NiIrSe4 (C2/m); r²SCAN+rVV10; main component V$_{zz}$ of the EFG tensor at Ni: 1.72 ×10²¹ V/m²; quadrupole asymmetry parameter for nickel: 0.55; magnitude of C$_Q$(Ni): 6.72 MHz; frequency of the uppermost Ni NQR line: 3.53 MHz
Pd$_3$Pt$_4$Sn (Pmma); r2SCAN meta-GGA; main component V$_{zz}$ of the EFG tensor at Sn: 3.14 ×10²¹ V/m²; quadrupole asymmetry parameter for tin: 0.71